Simulation summary

Formula	Space group	Functional	Remark	E$_f$ [eV atom⁻¹]
YHfPt$_6$	Amm2	DFT (PBEsol)	-	-1.1
YAgSi	P$\bar{6}$2m	DFT (r2SCAN)	-	-0.7
Rh$_2$GaAs	Pmc2$_1$	DFT (r2SCAN)	-	-0.6
VHg	P21/m	vdW-DF-cx	doubtful: it includes the strain energy of another functional's geometry	0.1
ScAg$_4$Sn	F$\bar{4}$3m	DFT (LDA)	doubtful: it includes the strain energy of another functional's geometry	-0.1
PtIrCu$_2$Al$_6$	P3m1	rSCAN	doubtful: it includes the strain energy of another functional's geometry	-0.7
Mo$_3$TiS$_7$Te	Pm	optPBE-vdW	-	-1.0
InAg2Sb	P21/m	PET-OMat-S (machine-learned potential)	-	0.0
ZrWN$_2$	P$\bar{6}$	PET-OMat-S (machine-learned potential)	-	-1.0
Nb$_5$In$_{11}$	P4mm	mBEEF	doubtful: it includes the strain energy of another functional's geometry	0.0
NpCuNO	P4/nmm	DFT (LDA)	-	-1.2
TiPtAl2	P21/m	DFT (r2SCAN)	-	-0.7